First-principles data

Formula & Symmetry & Functional & Remark & Enthalpy of mixing ΔH_mix from the I-4 end members BeAg2GeO4 and BeAu2GeO4 [meV atom⁻¹] \\
\hline
BeAgAuGeO4 & I-4 & PBEsol+D3 & doubtful: it includes the strain energy of another functional's geometry & -10.27 \\